Computed values

Crystal, Symmetry, System, Method, Remark, Surface energy per unit area [J/m^2]
MnCoGe (101) surface, #46, -, r²SCAN, -, 1.44
NbSeBr3 (100) surface, #13, -, r²SCAN+rVV10, -, 0.14
SrPt2Ge2 (010) surface, #14, -, r²SCAN, perhaps lowered by a distortion, 0.94
ThRuAsO (001) surface, #129, -, r²SCAN, -, 1.39
Tb2Fe3Al (0001) surface, #194, -, r²SCAN, -, 1.61
Ag3Au3Ge4Si6P12, R3m, (10-10) surface, r²SCAN, may be polar, 0.98
Sc3H2S2, R-3m, (10-11) surface, r²SCAN, -, 1.11
PbBi2O4 (0001) surface, #166, -, r²SCAN+rVV10, -, 0.17
NaFeAlH6 (112) surface, #131, ISPIN = 1, r²SCAN+rVV10, may be polar, 0.65
Ba2SrCa2Ge2N6, C2/c, (001) surface, r²SCAN, -, 0.91
Ba4Zn3Ga5 (10-13) surface, #187, -, r²SCAN, -, 0.67
CuBe2AlTe4, I-4, (103) surface, r²SCAN+rVV10, -, 0.65